When 6H-SiC (started as P63mc) is calculated with PET-MAD-S 1.6 (machine-learned potential) (remark: doubtful: it includes the strain energy of another functional's geometry), the energy relative to the R3m structure is -869.2 meV/atom.